Simulation summary

Calculations on P-6m2 InSe(0001) on F-43m InP(111)A, fit 2 with r²SCAN+rVV10 with HSE06 band edges yield a valence band offset ΔE_v (positive if lower in InP) of -0.700 eV and a conduction band offset ΔE_c (positive if lower in InP) of -0.981 eV.
With r²SCAN+rVV10 with HSE06 band edges, we obtain for a ZnV2O6(10-1)/Si(110) heterostructure a valence band offset ΔE_v (positive if lower in Si) of -2.36 eV and a conduction band offset ΔE_c (positive if lower in Si) of 0.112 eV.